Task: estimate the DFT (r2SCAN) result for orthorhombic Mo3 V4 W1 (#47) (remark: metallic, and in good metals electrons carry most of the heat).
Answer: bulk over shear modulus 3.66, longitudinal sound speed 5.81 km/s, transverse sound speed 2.60 km/s, mean sound speed 2.93 km/s, Debye temperature 360 K and minimum lattice thermal conductivity 1.0 W/(m K)

Q: What does DFT (r2SCAN) give for tetragonal Mg1 Rh2 Si1 (#123) (remark: metallic, and in good metals electrons carry most of the heat)?
A: The bulk over shear modulus is 2.50, the longitudinal sound speed is 5.50 km/s, the transverse sound speed is 2.81 km/s, the mean sound speed is 3.15 km/s, the Debye temperature is 392 K and the minimum lattice thermal conductivity is 1.1 W/(m K).

Task: estimate the DFT (r2SCAN) result for beta-strontium imide.
Answer: bulk over shear modulus 1.63, longitudinal sound speed 4.96 km/s, transverse sound speed 2.88 km/s, mean sound speed 3.20 km/s, Debye temperature 396 K and minimum lattice thermal conductivity 1.0 W/(m K)

Q: What does DFT (r2SCAN) give for orthorhombic O7 P2 Pb1 Pd1 (#62)?
A: The bulk over shear modulus is 1.81, the longitudinal sound speed is 3.96 km/s, the transverse sound speed is 2.23 km/s, the mean sound speed is 2.49 km/s, the Debye temperature is 310 K and the minimum lattice thermal conductivity is 0.82 W/(m K).

Task: estimate the DFT (r2SCAN) result for monoclinic magnesium iodate (Mg(IO3)2) (#4).
Answer: bulk over shear modulus 1.44, longitudinal sound speed 3.75 km/s, transverse sound speed 2.25 km/s, mean sound speed 2.49 km/s, Debye temperature 301 K and minimum lattice thermal conductivity 0.76 W/(m K)

Task: estimate the DFT (r2SCAN) result for tetragonal B1 Si1 Ta4 (#124) (remark: metallic, and in good metals electrons carry most of the heat).
Answer: bulk over shear modulus 1.50, longitudinal sound speed 5.65 km/s, transverse sound speed 3.36 km/s, mean sound speed 3.72 km/s, Debye temperature 451 K and minimum lattice thermal conductivity 1.1 W/(m K)

Task: estimate the r²SCAN+rVV10 result for Sr2TeS (R-3m).
Answer: bulk over shear modulus 1.54, longitudinal sound speed 4.34 km/s, transverse sound speed 2.56 km/s, mean sound speed 2.83 km/s, Debye temperature 266 K and minimum lattice thermal conductivity 0.52 W/(m K)

Q: What does DFT (r2SCAN) give for Ca2MnCu3As4 (P-4m2) (remark: metallic, and in good metals electrons carry most of the heat)?
A: The bulk over shear modulus is 2.31, the longitudinal sound speed is 4.73 km/s, the transverse sound speed is 2.47 km/s, the mean sound speed is 2.77 km/s, the Debye temperature is 314 K and the minimum lattice thermal conductivity is 0.78 W/(m K).